Simulation summary

Calculations on Cd3Sn3Se5Te in P3m1 with GGA-PBEsol yield a mean electron effective mass of 0.71 electron masses.

Calculations on calcium magnesium silicide (CaMgSi) in F-43m with PBEsol+D3(BJ) yield a mean electron effective mass of 0.35 electron masses.

With r2SCAN meta-GGA, we obtain for Fr2MnCdBrCl5 in Cm a mean electron effective mass of 0.54 electron masses.

Calculations on CaCu2SiS4 in I-42m with optB88-vdW yield a mean electron effective mass of 0.23 electron masses.

Calculations on CaAl2Te4 in I422 with TASK yield a mean electron effective mass of 0.33 electron masses.

With vdW-DF3-opt1, we obtain for CdSiF6 in R-3 a mean electron effective mass of 0.57 electron masses.

With r2SCAN meta-GGA, we obtain for Ca3Al3Si2NbO14 in P321 (remark: doubtful) a mean electron effective mass of 2.96 electron masses.

With GGA-PBEsol, we obtain for Cd3ZnTe4 in Pmm2 a mean electron effective mass of 0.06 electron masses.

Calculations on KYIn2I2Cl4 in P1 with r2SCAN meta-GGA (remark: doubtful: two programs disagree under PBEsol) yield a mean electron effective mass of 0.81 electron masses.

Calculations on MgAgAlTe3 in Cm with vdW-DF yield a mean electron effective mass of 0.14 electron masses.

With BEEF-vdW, we obtain for HgZn3S3Se in R3m a mean electron effective mass of 0.10 electron masses.

With r²SCAN+rVV10, we obtain for HgSiAsH in P3m1 a mean electron effective mass of 0.25 electron masses.

With vdW-DF-cx, we obtain for Na2ThAs2 in P-3m1 a mean electron effective mass of 0.54 electron masses.

Calculations on BaSr2Sb2 in P-3m1 with GLLB-SC yield a mean electron effective mass of 0.41 electron masses.

With r2SCAN meta-GGA, we obtain for scandium orthoniobate (ScNbO4) in C2/c a mean electron effective mass of 1.45 electron masses.

With AM05, we obtain for MgCr2SnO6 in R3 a mean electron effective mass of 1.82 electron masses.

With r2SCAN meta-GGA, we obtain for PbMg2ZnSe4 in Pm a mean electron effective mass of 0.31 electron masses.

Calculations on RbY2InS4 in P-6m2 with r2SCAN meta-GGA (remark: doubtful) yield a mean electron effective mass of 1.49 electron masses.

With r2SCAN meta-GGA, we obtain for Li3SbO4 in P-43n a mean electron effective mass of 0.52 electron masses.

With WC, we obtain for TiIrBi in F-43m a mean electron effective mass of 0.18 electron masses.

Calculations on HfZrCo2As2 in P-4m2 with r²SCAN+rVV10 (remark: doubtful) yield a mean electron effective mass of 1.46 electron masses.

Calculations on SnSi7C8 in R3m with mTASK yield a mean electron effective mass of 0.46 electron masses.

With r2SCAN meta-GGA, we obtain for Ba2In2O5 in I-42m a mean electron effective mass of 0.37 electron masses.

With AM05, we obtain for NaBeP in P-6m2 a mean electron effective mass of 0.39 electron masses.

Calculations on K5H4F in R-3m with GGA-PBEsol yield a mean electron effective mass of 0.54 electron masses.

Calculations on TiAuIn in F-43m with r2SCAN meta-GGA yield a mean electron effective mass of 0.67 electron masses.

With HSE06 hybrid DFT, we obtain for FrSr2F5 in I4/mmm a mean electron effective mass of 0.49 electron masses.

Calculations on Ba2CdTeO6 in R-3 with GGA-PBEsol yield a mean electron effective mass of 0.32 electron masses.

With vdW-DF3-opt1, we obtain for Cs2GaScO4 in P2/m a mean electron effective mass of 0.46 electron masses.

Calculations on K2Y2SeS3 in Cm with r2SCAN meta-GGA (remark: doubtful) yield a mean electron effective mass of 0.69 electron masses.

Calculations on manganese orthostannate (Mn2SnO4) in Cmmm with AM05 yield a mean electron effective mass of 0.36 electron masses.

Calculations on Mg2ZnC3N6 in C2/m with MVS yield a mean electron effective mass of 0.98 electron masses.